{"compound": "CrNa2KO4 (100)", "space_group": "No. 121", "system": "t_film = 11.5 Å", "method": "r2SCAN meta-GGA", "surface energy [J/m²]": 0.49}